Calculated properties

formula; system; theory; remark; result
the reaction MoO(NH)(OH)* → MoO(OH)* + NH* on Mo/N-terminated β-Mo2N(001); -; harmonic transition-state theory on RPBE//rev-vdW-DF2; -; "log10 of the rate constant of the forward reaction in s⁻¹ at 200 °C 2.8; log10 of the rate constant of the forward reaction in s⁻¹ at 300 °C 4.5; log10 of the rate constant of the forward reaction in s⁻¹ at 400 °C 5.7; log10 of the reverse rate constant in s⁻¹ at 300 °C, per site at unit coverages 1.8"
surface step CH3C(C)OH(ads) → CH3C(C)O(ads) + H(ads) on CsCl-structured RuSi(110) with mixed Ru/Si termination; -; harmonic transition-state theory on RPBE//rev-vdW-DF2; -; "log10 of the rate constant of the forward reaction in s⁻¹ at 200 °C 8.9; log10 of the rate constant of the forward reaction in s⁻¹ at 300 °C 9.7; log10 of the rate constant of the forward reaction in s⁻¹ at 400 °C 10.3; log10 of the reverse rate constant in s⁻¹ at 300 °C, per site at unit coverages 10.4"
CH2CN(ads) → CHCN(ads) + H(ads) on the Co(0001) surface; -; harmonic transition-state theory on r²SCAN+rVV10//rev-vdW-DF2; the same calculation in rev-vdW-DF2 missed its lab check on barriers; "log10 of the rate constant of the forward reaction in s⁻¹ at 200 °C 4.2; log10 of the rate constant of the forward reaction in s⁻¹ at 300 °C 5.8; log10 of the rate constant of the forward reaction in s⁻¹ at 400 °C 6.8; log10 of the reverse rate constant in s⁻¹ at 300 °C, per site at unit coverages 5.0"
the reaction AlH(CH3)2* → Al(CH3)2* + H* on Al/Rh-terminated RhAl(110); -; harmonic transition-state theory on rev-vdW-DF2; "this method missed its lab check on barriers; a bond is so stretched that an adsorbate may be little more than its pieces"; "log10 of the rate constant of the forward reaction in s⁻¹ at 200 °C 12.3; log10 of the rate constant of the forward reaction in s⁻¹ at 300 °C 12.4; log10 of the rate constant of the forward reaction in s⁻¹ at 400 °C 12.4"
CH4(a) → CH3(a) + H(a) step on the C49-TiSi2(021) slab terminated by Si (bulk cell with a < c < b); -; harmonic transition-state theory on RPBE//rev-vdW-DF2; the barrier may be too low, as DFT didn't follow the whole path; "log10 of the rate constant of the forward reaction in s⁻¹ at 200 °C -7.7; log10 of the rate constant of the forward reaction in s⁻¹ at 300 °C -4.7; log10 of the rate constant of the forward reaction in s⁻¹ at 400 °C -2.6; log10 of the reverse rate constant in s⁻¹ at 300 °C, per site at unit coverages -3.5; log₁₀ of the surface reaction probability per collision from the gas phase at 300 °C -17.8"
the reaction Al(CH3)* → Al* + CH3* on Al/Sc-terminated Al3Sc(111) precovered with 13.8 Al per nm²; 1.16 nm² cell; harmonic transition-state theory on RPBE//rev-vdW-DF2; -; "log10 of the rate constant of the forward reaction in s⁻¹ at 200 °C 0.5; log10 of the rate constant of the forward reaction in s⁻¹ at 300 °C 2.5; log10 of the rate constant of the forward reaction in s⁻¹ at 400 °C 3.9; log10 of the reverse rate constant in s⁻¹ at 300 °C, per site at unit coverages 8.0"
reaction Ru(dmbd)(CO)3* + O* → Ru(CO)3* + CH3C(CH2)C(CH3)CH2O* on Ru(10-15); dmbd: 2,3-dimethylbutadiene; harmonic transition-state theory on rev-vdW-DF2; "this method missed its lab check on barriers; only an estimate, as no saddle converged"; "common logarithm of the rate constant of the forward reaction in s⁻¹ per site, at 200 °C and unit coverages -10.8; common logarithm of the rate constant of the forward reaction in s⁻¹ per site, at 300 °C and unit coverages -6.1; common logarithm of the rate constant of the forward reaction in s⁻¹ per site, at 400 °C and unit coverages -2.7; log10 of the reverse rate constant in s⁻¹ at 300 °C, per site at unit coverages -11.6"
reaction NO* → N* + O* on Ni/Si-terminated NiSi(010) (axes b < a < c); -; harmonic transition-state theory on optB88-vdW//rev-vdW-DF2; the same calculation in rev-vdW-DF2 missed its lab check on barriers; "log10 of the rate constant of the forward reaction in s⁻¹ at 200 °C 11.4; log10 of the rate constant of the forward reaction in s⁻¹ at 300 °C 11.7; log10 of the rate constant of the forward reaction in s⁻¹ at 400 °C 12.0; log10 of the reverse rate constant in s⁻¹ at 300 °C, per site at unit coverages -15.5"
reaction Al(CH3CH(CH2)CH3)(EtCp)* → Al(EtCp)* + CH3CH(CH2)CH3* on Al/Co-terminated CoAl(110); -; harmonic transition-state theory on RPBE//rev-vdW-DF2; the program warned about an electronic state; "log10 of the rate constant of the forward reaction in s⁻¹ at 200 °C -1.0; log10 of the rate constant of the forward reaction in s⁻¹ at 300 °C 1.3; log10 of the rate constant of the forward reaction in s⁻¹ at 400 °C 2.9"
NH decomposition (NH* → H* + N*) over F-modified Rh(111) with 13.9 F adatoms per nm²; 1.01 nm² cell; harmonic transition-state theory on r²SCAN+rVV10//rev-vdW-DF2; "the same calculation in rev-vdW-DF2 missed its lab check on clean surfaces' barriers; the slab's lower magnetic state isn't used"; "log10 of the rate constant of the forward reaction in s⁻¹ at 200 °C -6.7; log10 of the rate constant of the forward reaction in s⁻¹ at 300 °C -3.2; log10 of the rate constant of the forward reaction in s⁻¹ at 400 °C -0.7"
the reaction TaH(Cp)* → Ta(Cp)* + H* on Si-terminated TaSi2(10-12); -; harmonic transition-state theory on r²SCAN+rVV10//rev-vdW-DF2; the same calculation in rev-vdW-DF2 missed its lab check on barriers; "log10 of the rate constant of the forward reaction in s⁻¹ at 200 °C 7.2; log10 of the rate constant of the forward reaction in s⁻¹ at 300 °C 8.3; log10 of the rate constant of the forward reaction in s⁻¹ at 400 °C 9.1; log10 of the reverse rate constant in s⁻¹ at 300 °C, per site at unit coverages 8.1"
H2O(ads) → OH(ads) + H(ads) on the W(110) surface; -; harmonic transition-state theory on rev-vdW-DF2; this method missed its lab check on barriers; "log10 of the rate constant of the forward reaction in s⁻¹ at 200 °C 9.2; log10 of the rate constant of the forward reaction in s⁻¹ at 300 °C 9.7; log10 of the rate constant of the forward reaction in s⁻¹ at 400 °C 10.1; log10 of the reverse rate constant in s⁻¹ at 300 °C, per site at unit coverages -1.6; log₁₀ of the surface reaction probability per collision from the gas phase at 300 °C -0.1"
reaction Cu(acac)2* → Cu(CH3C(O)CHC(CH2)O)(acac)* + H* on Al-terminated θ-CuAl2(001) precovered with 3.8 CH3 per nm²; 1.83 nm² cell, acac: acetylacetonate; harmonic transition-state theory on rev-vdW-DF2; "this method missed its lab check on clean surfaces' barriers; the surface itself rearranges; it may split as it lands; the search may have missed a lower arrangement of the layer; may be too fast, as any rise to the separated fragments isn't counted"; "log10 of the rate constant of the forward reaction in s⁻¹ at 200 °C 3.9; log10 of the rate constant of the forward reaction in s⁻¹ at 300 °C 5.3; log10 of the rate constant of the forward reaction in s⁻¹ at 400 °C 6.4"
reaction Ru(chd)* → Ru* + chd* on Al-terminated RuAl(100); chd: 1,3-cyclohexadiene; harmonic transition-state theory on r²SCAN+rVV10//rev-vdW-DF2; "the same calculation in rev-vdW-DF2 missed its lab check on barriers; only an estimate, as no saddle converged"; "log10 of the rate constant of the forward reaction in s⁻¹ at 200 °C -7.7; log10 of the rate constant of the forward reaction in s⁻¹ at 300 °C -4.2; log10 of the rate constant of the forward reaction in s⁻¹ at 400 °C -1.7; log10 of the reverse rate constant in s⁻¹ at 300 °C, per site at unit coverages 7.5"
C6* (chain) → CCCCC* + C* on Ir(211); chain-C6: a chain of bare carbon atoms; harmonic transition-state theory on RPBE//rev-vdW-DF2; a much lower path may exist; "log10 of the rate constant of the forward reaction in s⁻¹ at 200 °C 5.1; log10 of the rate constant of the forward reaction in s⁻¹ at 300 °C 6.7; log10 of the rate constant of the forward reaction in s⁻¹ at 400 °C 7.8; log10 of the reverse rate constant in s⁻¹ at 300 °C, per site at unit coverages -1.6"
surface decomposition of Mo(CH3NCH2)* to Mo* + CH3NCH2* over Mo(111); -; harmonic transition-state theory on optB88-vdW//rev-vdW-DF2; the same calculation in rev-vdW-DF2 missed its lab check on barriers; "log10 of the rate constant of the forward reaction in s⁻¹ at 200 °C 6.5; log10 of the rate constant of the forward reaction in s⁻¹ at 300 °C 7.7; log10 of the rate constant of the forward reaction in s⁻¹ at 400 °C 8.5; log10 of the reverse rate constant in s⁻¹ at 300 °C, per site at unit coverages 7.0"
the reaction TiBr4* + Al* → TiBr3* + AlBr* on Al-terminated γ-TiAl(110); -; harmonic transition-state theory on rev-vdW-DF2; this method missed its lab check on barriers; "common logarithm of the rate constant of the forward reaction in s⁻¹ per site, at 200 °C and unit coverages 11.6; common logarithm of the rate constant of the forward reaction in s⁻¹ per site, at 300 °C and unit coverages 11.8; common logarithm of the rate constant of the forward reaction in s⁻¹ per site, at 400 °C and unit coverages 11.9; log10 of the reverse rate constant in s⁻¹ at 300 °C, per site at unit coverages 6.6"
Al(CH3)3I(ads) → Al(CH3)3(ads) + I(ads) on Al-terminated Al3Ta(110); -; harmonic transition-state theory on optB88-vdW//rev-vdW-DF2; "the same calculation in rev-vdW-DF2 missed its lab check on barriers; only an estimate, as no saddle converged"; "log10 of the rate constant of the forward reaction in s⁻¹ at 200 °C 11.3; log10 of the rate constant of the forward reaction in s⁻¹ at 300 °C 11.7; log10 of the rate constant of the forward reaction in s⁻¹ at 400 °C 12.0; log10 of the reverse rate constant in s⁻¹ at 300 °C, per site at unit coverages 9.6"
CH3C(ads) → CH2C(ads) + H(ads) on Si-terminated NbSi2(10-12); -; harmonic transition-state theory on rev-vdW-DF2; "this method missed its lab check on barriers; the barrier may be too low, as DFT didn't follow the whole path"; "log10 of the rate constant of the forward reaction in s⁻¹ at 200 °C 5.6; log10 of the rate constant of the forward reaction in s⁻¹ at 300 °C 6.8; log10 of the rate constant of the forward reaction in s⁻¹ at 400 °C 7.7; log10 of the reverse rate constant in s⁻¹ at 300 °C, per site at unit coverages 6.4"
the reaction CH3CH2CHC* → CH3CHCHC* + H* on Co/Si-terminated CoSi(100); -; harmonic transition-state theory on r²SCAN+rVV10//rev-vdW-DF2; "the same calculation in rev-vdW-DF2 missed its lab check on barriers; the slab's lower magnetic state isn't used"; "log10 of the rate constant of the forward reaction in s⁻¹ at 200 °C 8.6; log10 of the rate constant of the forward reaction in s⁻¹ at 300 °C 9.3; log10 of the rate constant of the forward reaction in s⁻¹ at 400 °C 9.8; log10 of the reverse rate constant in s⁻¹ at 300 °C, per site at unit coverages 9.3"
reaction MoO2Br2* + Si* → MoO2Br* + SiBr* on Si-terminated tetragonal MoSi2(112) precovered with 12.1 O per nm²; 1.24 nm² cell; harmonic transition-state theory on optB88-vdW//rev-vdW-DF2; "the same calculation in rev-vdW-DF2 missed its lab check on clean surfaces' barriers; the surface itself rearranges; the layer rearranges into a higher form than its reference, and a lower one may exist; it may split as it lands; the layer has a lower arrangement that the search missed; the barrier may be too high, as the path starts above the reactants' lowest state; the saddle has no imaginary mode on a rigid slab; may include a further rebuilding of the surface"; "common logarithm of the rate constant of the forward reaction in s⁻¹ per site, at 200 °C and unit coverages -19.8; common logarithm of the rate constant of the forward reaction in s⁻¹ per site, at 300 °C and unit coverages -14.5; common logarithm of the rate constant of the forward reaction in s⁻¹ per site, at 400 °C and unit coverages -10.8"
dissociation of adsorbed PtF4 into adsorbed PtF3 and an adsorbed F atom on Si-terminated PtSi(011) (axes b < a < c); -; harmonic transition-state theory on RPBE//rev-vdW-DF2; further bonds break past the saddle; "log10 of the rate constant of the forward reaction in s⁻¹ at 200 °C 11.3; log10 of the rate constant of the forward reaction in s⁻¹ at 300 °C 11.5; log10 of the rate constant of the forward reaction in s⁻¹ at 400 °C 11.7; log10 of the reverse rate constant in s⁻¹ at 300 °C, per site at unit coverages -4.5"
the reaction RhCl(CO)2* + SiCl3* → Rh(CO)2* + SiCl4* on Si-terminated MnP-type RhSi(011) (axes b < a < c); -; harmonic transition-state theory on optB88-vdW//rev-vdW-DF2; "the same calculation in rev-vdW-DF2 missed its lab check on barriers; the path may rise further; only an estimate, as no saddle converged"; "common logarithm of the rate constant of the forward reaction in s⁻¹ per site, at 200 °C and unit coverages 7.4; common logarithm of the rate constant of the forward reaction in s⁻¹ per site, at 300 °C and unit coverages 8.7; common logarithm of the rate constant of the forward reaction in s⁻¹ per site, at 400 °C and unit coverages 9.6; log10 of the reverse rate constant in s⁻¹ at 300 °C, per site at unit coverages 13.1"
reaction Cu(cyclo[CCHCHCHCH])(P(CH3)3)* → Cu(P(CH3)3)* + cyclo[CCHCHCHCH]* on Cu(111); -; harmonic transition-state theory on RPBE//rev-vdW-DF2; -; "log10 of the rate constant of the forward reaction in s⁻¹ at 200 °C 6.6; log10 of the rate constant of the forward reaction in s⁻¹ at 300 °C 7.9; log10 of the rate constant of the forward reaction in s⁻¹ at 400 °C 8.8; log10 of the reverse rate constant in s⁻¹ at 300 °C, per site at unit coverages 13.1"